Task: estimate the r2SCAN meta-GGA result for an Ir3Ti gate electrode on a-HfO2 (remark: a learned potential made the glass; this method failed a lab check: effective work function on HfO₂).
Answer: gate electrode EWF 4.42 eV

Q: What does r2SCAN+rVV10 give for hexagonal GaN(10-10) covered by WSi2(001)?
A: The shortest interfacial contact distance is 1.82 Å and the interface dipole is 0.489 eV.

Q: What does r2SCAN+rVV10 give for Fm-3m Ir(110) on R-3m YOF(0001), fit 2?
A: The shortest interfacial contact distance is 2.30 Å and the interface dipole is 1.07 eV.

Q: What does r2SCAN+rVV10 with HSE06 band edges give for the BaF2(110)/AgGaS2(101) interface?
A: The valence band lineup (BaF2 measured from AgGaS2) is -3.83 eV and the conduction band lineup (BaF2 measured from AgGaS2) is 2.73 eV.

Q: What does r2SCAN+rVV10 give for CrN(100) covered by Co2AlSi2(01-11) (remark: this method failed a lab check: work of separation)?
A: The ideal work of separation is 2.33 J m-2.

Q: What does r2SCAN+rVV10 give for Ru(0001) bonded to TaN-terminated ε-TaN-type TaN(11−21)?
A: The ideal work of separation is 3.82 J m-2, the work of adhesion (capped at twice the metal surface energy) is 3.82 J m-2, the wetting angle is 79.8 degrees and the interlayer distance at the interface is 2.02 Å.

Task: estimate the r2SCAN+rVV10 result for AgScO2(01-12) covered by Rb2Se3(110).
Answer: ideal work of separation 0.492 J m-2, shortest interfacial contact distance 2.72 Å and interface dipole -0.826 eV

Q: What does r2SCAN+U give for NiGeTeO6(0001) surface (P-31c) (remark: may be polar)?
A: The surface energy per unit area is 2.06 J m-2.

Q: What does r2SCAN+rVV10 give for P63/mcm Sc5Si3(0001) on P-3m1 La2O3(0001)?
A: The shortest interfacial contact distance is 2.02 Å and the interface dipole is 1.41 eV.

Q: What does r2SCAN+rVV10 give for cubic ZnS(110) covered by CuTe(001) (remark: this method failed a lab check: work of separation)?
A: The ideal work of separation is 0.281 J m-2.

Q: What does r2SCAN+rVV10 with HSE06 band edges give for P63/mmc Ti2AlN(0001) on I-42d AgGaTe2(101) (remark: this method failed a lab check: a barrier's change between two metals on one substrate)?
A: The Schottky barrier to the conduction band is 1.12 eV and the Schottky barrier to the valence band is -0.0652 eV.

Task: estimate the r2SCAN+rVV10 result for MgS(100) covered by BaSe3(100), lattice match 2.
Answer: ideal work of separation 0.392 J m-2, shortest interfacial contact distance 2.68 Å and interface dipole 0.236 eV